Calculated properties

hcp Hf (112̄1) [P6₃/mmc, no. 194] | DFT-r2SCAN | work function 3.40 eV [experiment: Hf (hcp, P63/mmc): work function = 3.9 eV (photoemission)]
tetragonal ZrPtZn₅ (111) [P4/mmm, no. 123] | DFT-r2SCAN (remark: perhaps lowered by a distortion) | surface energy γ 1.46 J/m^2
Sc4Mg3Fe [P4/mmm] | DFT-r2SCAN (remark: the magnetic order is undecided) | net spin moment 0.00 μB/atom
orthorhombic SbSe [Cmce, no. 64], scheme: MBD-FI, parts: layers | HSE06+TS (on r2SCAN+D4's structures) | HSE06 exfoliation energy E_exf with TS dispersion correction 25.8 meV/Å²
Nb5Ge [Cmmm] | DFT-r2SCAN | G-modulus 49 GPa | Young modulus 135 GPa
YCoNi [Imma], (110) surface | DFT-r2SCAN | work function 3.16 eV
cubic Y₃AlN [Pm3̄m, no. 221] | DFT-r2SCAN | net spin moment 0.00 μB/atom
orthorhombic AgCuVO₄ [Pnma, no. 62] | r2SCAN+U | compression modulus 96 GPa
orthorhombic Th₂Cu₂In [Cmmm, no. 65] | DFT-r2SCAN | mass density 10.17 g/cm³ | energy relative to the most stable decomposition products -15 meV atom⁻¹ | cohesive energy 4.72 eV atom⁻¹ | total density of states (TDOS) at EF 0.72 per eV per atom
YPt4In4 [P63/mmc], (10-10) surface | DFT-r2SCAN | surface energy γ 1.20 J/m^2
ScCoB2 [Pnma] | DFT-r2SCAN | mass density 5.20 g/cm³ | energy relative to the most stable decomposition products 28 meV atom⁻¹ | cohesive energy 5.95 eV atom⁻¹ | total density of states (TDOS) at EF 0.21 per eV per atom
YAl3N4 [Cm], Co on Al's site | the study of a defect (r2SCAN, against HSE06's band edges) | ΔEf of the defect at midgap under optimal growth conditions for its formation 1.75 eV
monoclinic BaGa₂Ge₂O₈ [C2/c, no. 15] | DFT-HSE06 | computed minimum direct band gap 5.34 eV
tetragonal MgCu₈ (301) [I4/mmm, no. 139] | RPBE (remark: relaxed again to a volume 9% larger than its try's) | energy of hydrogen adsorption with the revised Perdew–Burke–Ernzerhof (RPBE) functional -0.10 eV | energy of sulfur adsorption with the revised Perdew–Burke–Ernzerhof (RPBE) functional -1.21 eV | RPBE adsorption energy of H relative to that of S 1.11 eV
GdMgGa [P-62m] | DFT-r2SCAN | G-modulus 49 GPa | Young modulus 116 GPa
hexagonal Ga2S3 [P61], Zn on Ga's site | the study of a defect (r2SCAN, against HSE06's band edges, with one trapped carrier's self-interaction removed) | ΔEf of the defect at midgap under optimal growth conditions for its formation 0.30 eV